* Pt₂TeS₆ (space group P-31m): r2SCAN+rVV10 Pt 5d projected DOS at the Fermi level (states/eV per Pt atom) 0.087, Te 5s projected DOS at the Fermi level (states/eV per Te atom) 0.031, Te 5p projected DOS at the Fermi level (states/eV per Te atom) 0.017, S 3p projected DOS at the Fermi level (states/eV per S atom) 0.068
* YbPt₃Ga₂ (space group P6/mmm): r2SCAN Yb 5d projected DOS at the Fermi level (states/eV per Yb atom) 0.19, Yb 4f projected DOS at the Fermi level (states/eV per Yb atom) 1.26, Pt 5d projected DOS at the Fermi level (states/eV per Pt atom) 0.16, Ga 4s projected DOS at the Fermi level (states/eV per Ga atom) 0.036, Ga 4p projected DOS at the Fermi level (states/eV per Ga atom) 0.27